Mg₂Zn₃SSe₄ in R3m, (101̄0) plane strained biaxially by -0.8%
functional: HSE06
calculated smallest direct gap: 2.648 eV
energy relative to the unstrained cell: 0.959 meV/atom
mean in-plane stress, positive in tension: -0.814 GPa